We ran GGA-PBEsol on Ca₂SiAl (Cmcm, orthorhombic) (using the Ca₂GaAl cell parameters) and found that its resistivity at 300 K is 42 μΩ cm.
When Sc₂InAlN₄ (Pm, monoclinic) is calculated with SOGGA, the lowest optical phonon at the zone centre (negative if imaginary) is 110.8 cm⁻¹.
We ran HSE on magnetite (triiron tetraoxide) (Fd3̄m, cubic) (+3% strain applied along the [001] axis) and found that its calculated band gap is 0.0 eV.
We ran r²SCAN on GaAl₃P₂Bi₂ (R3m, rhombohedral) (+1.5% biaxial (0001) strain at constant perpendicular cell length) and found that its lowest optical phonon at the zone centre (negative if imaginary) is 32.69 cm⁻¹.
We ran GGA-PBEsol on Li2GaBSe4 (I-4) (on the lattice of Li2GaBS4) and found that its static dielectric constant is 8.
We ran r2SCAN+D3(BJ)-ATM on CsK₂Ag₃Sb₂ (R3̄m, rhombohedral) (using the RbK₂Ag₃Sb₂ cell parameters) and found that its calculated smallest direct gap is 1.311 eV.
We ran HSEsol on ZnLi₃ (Pm3̄m, cubic) and found that its lowest optical phonon at the zone centre (negative if imaginary) is 182.2 cm⁻¹.
When Ca₂Co₄B₄ON (Cmmm, orthorhombic) (+1.2% strain applied along the [100] axis) is calculated with GGA-PBEsol, the lowest optical phonon at the zone centre (negative if imaginary) is 168.6 cm⁻¹.
When InGa4Sb3P2 (Imm2) is calculated with HSE, the calculated band gap is 0.6 eV.
We ran GGA-PBEsol on RbAuF₆ (R3̄m, rhombohedral) (remark: doubtful) and found that its mean electron effective mass is 3.24 electron masses.
We ran MACE-MPA-0 (machine-learned potential) on Cu3N (Pm-3m) (-1.5% uniaxial strain along [111]) and found that its energy relative to the unstrained cell is 0.502 meV/atom and its uniaxial stress, positive in tension is -0.730 GPa.
We ran HSE06+D3(BJ) on Ga₂SnGeSe₂ (Cm, monoclinic) and found that its calculated band gap is 0.0 eV.
We ran GGA-PBEsol on InAl₄P₅ (Imm2, orthorhombic) (under +2.25% shear between [100] and [001]) and found that its energy relative to the unstrained cell is 1.871 meV/atom and its shear stress is 1.250 GPa.
We ran r²SCAN on MgCd₃Te₄ (I4̄2m, tetragonal) (remark: without LO-TO splitting) and found that its highest zone-center phonon frequency is 246 cm⁻¹.
When MoNb (Fd-3m) (on the lattice of TaNb) is calculated with DFT-LDA, the density of states within about 0.2 eV of the Fermi level is 0.720 states/eV per atom.
We ran HSE on CaAgSiGe₂ (I4mm, tetragonal) (remark: doubtful: it includes the strain energy of another functional's geometry) and found that its formation energy is -0.2 eV per atom.
We ran GGA-PBEsol on Ca₂SnS₃ (C2/c, monoclinic) (using the Sr₂SnS₃ cell parameters) and found that its highest zone-centre vibration of the computed cell is 219.0 cm⁻¹.
When Mg₄LaCd (P4/mmm, tetragonal) is calculated with HISS (remark: without LO-TO splitting), the highest zone-center phonon frequency is 229 cm⁻¹.
When Ca2ZnO3 (Immm) is calculated with RPA@r2SCAN, the formation energy is -2.6 eV per atom.
When hafnium zirconate (Cmmm, orthorhombic) (+1% (100) biaxial strain) is calculated with PBE0, the calculated smallest direct gap is 5.994 eV.
We ran CHGNet 0.3.0 (machine-learned potential) on Rb2VCl3F (Immm) (remark: not the ground state) and found that its volume is 27 Å³ per atom.
When MgZn2Se3 (Cmc21) (on the lattice of MgZn2S3) is calculated with DSH, the calculated smallest direct gap is 4.284 eV.
When Sn₂PtSSe₅ (P3m1, trigonal) (4 GPa) is calculated with rev-vdW-DF2 (remark: without LO-TO splitting), the highest zone-center phonon frequency is 297 cm⁻¹.
We ran r2SCAN+SOC on AgSc2Au (Fm-3m) and found that its density of states within about 0.2 eV of the Fermi level is 0.670 states/eV per atom and its mean Fermi velocity is 4.190 10⁵ m/s.